Simulation summary

As2O3 in C2 | HSE06+D3 | unit-cell edge length a 8.555 Å | unit-cell parameter b 4.556 Å | unit-cell parameter c 5.298 Å | D_calc 3.677 g/cm^3 | average nearest-neighbor distance ⟨dNN⟩ 1.773 Å | ∠(a, c) of the conventional cell 120.0 degrees; vs experiment: As2O3 (arsenolite, Fd-3m): density 3.89 g/cm³ (molecular As4O6 form)
Ba2CaTaO6 in C2/m | OFR2 | density of electronic states g(E) within roughly 0.4 eV on either side of the Fermi level 0.882 states/eV per atom
Ti2NiAl in I4/mmm | HSE06 hybrid DFT | calculated band gap 0.00 eV
ordered SnS1.5Te0.5 in P1 | HSE06+D3(BJ) | density of electronic states g(E) within roughly 0.4 eV on either side of the Fermi level 0.106 states/eV per atom
Ag2HPS4 in P1 | r2SCAN meta-GGA | K0 28 GPa
SrAu2Cu in R-3m, (11-20) surface, 11.1 Å film | r2SCAN meta-GGA | vacuum work function 3.62 eV
TaSn3S2Se6 in P2/m | rVV10 | K0 33 GPa
Zr4C2SbS in P-6m2 | DFT (PBEsol) | density of electronic states g(E) within roughly 0.4 eV on either side of the Fermi level 0.371 states/eV per atom
ScCuIn in P63/mmc, neutral Cu vacancy, 36-atom cell, from the pure elements | MACE-MPA-0 (machine-learned potential) | E_f 0.91 eV
Ir5CoAl4, (110) thin film, t ≈ 8 Å, outermost Co atoms replaced with Ni | DFT (PBEsol) | net magnetic moment μ 0.18 μ_B/atom
Zn3GeTe2F6 in C2, neutral O interstitial, 36-atom cell | HSEsol | calculated largest eigenvalue gap in the neighborhood of the Fermi level 2.670 eV | calculated energy gap between occupied and unoccupied states 2.670 eV
Sc3GaO in Cmcm | DFT (PBEsol) (remark: without LO-TO splitting) | highest Γ-point phonon frequency 412 cm^-1
Hf3Ta2S3Se7 in P3m1, Sb substituting for Se (site 4 of 7), 1 in 21 | r2SCAN+D3(BJ) | energy of substitution 2.85 eV
SrAg2GeSi in I4mm | DFT-LDA | density of electronic states g(E) within roughly 0.2 eV on either side of the Fermi level 0.299 states/eV per atom
TlCdCl3 in Imma, Hg substituting for Tl, 1 in 6 | DD-RSH-CAM (remark: doubtful) | calculated largest eigenvalue gap in the neighborhood of the Fermi level 2.200 eV
Sr2IrGa2 in C2/m, (010) surface plane, 8.7 Å thin film | DFT (PBEsol) | specific surface energy 0.88 J/m2